formula  system  functional  remark  result
precursor complex in the gas-phase ligand metathesis of CuI with SiCl4 giving CuCl and SiCl3I  spin multiplicity 1  ωB97X-D3(BJ)  -  Si-I distance (bond that the reaction forms) 4.93 Å; Si-I Mayer bond order (bond that the reaction forms) 0.00
gaseous RuMe4  name: tetramethylruthenium  binary-encounter-Bethe (BEB) theory on G0W0 levels//ωB97X-D3(BJ)  not checked against measurements  peak total electron-impact ionization cross section 21.1 Å²; electron energy at the peak of the ionization cross section 70 eV